DFT results

At the PET-OMat-S (machine-learned potential) level, cubic GaPdNb6 (No. 200) shows a lowest zone-center optical phonon frequency (negative if imaginary) of 86.43 cm-1.

At the HSE12s level, hexagonal Al2Li3La (No. 191) shows a lowest zone-center optical phonon frequency (negative if imaginary) of 79.48 cm-1.

Experimentally, HfSiO4 (phase not stated) has an electronic permittivity of 3.8. According to r²SCAN, cubic HfSiO4 (No. 216) has a lowest zone-center optical phonon frequency (negative if imaginary) of 44.19 cm-1, a mean electronic dielectric constant ε_∞ of 2.156, a direction-averaged n(0) of 1.468 and a Δn (n_e − n_o) of 0.000.

According to r²SCAN, monoclinic UCs2O2Br4 (No. 12) has a lowest zone-center optical phonon frequency (negative if imaginary) of 33.54 cm-1, a mean electronic dielectric constant ε_∞ of 2.994 and a direction-averaged n(0) of 1.730.

According to PET-MAD-S 1.6+D3(BJ) (machine-learned potential), hexagonal In5C3N (No. 186) has a lowest zone-center optical phonon frequency (negative if imaginary) of 33.04 cm-1.

According to PET-OMat-S (machine-learned potential), orthorhombic Ca2GeP2 (No. 36) has a lowest zone-center optical phonon frequency (negative if imaginary) of 64.19 cm-1.

At the Stillinger-Weber (force field) level, orthorhombic Cd3SSeTe (No. 44) shows a lowest zone-center optical phonon frequency (negative if imaginary) of 74.22 cm-1.

At the PET-OMAD-S+D3(BJ) (machine-learned potential) level, rhombohedral C12H12CrO6 (No. 146) (external pressure of 1.5 GPa) shows a lowest zone-center optical phonon frequency (negative if imaginary) of 84.21 cm-1.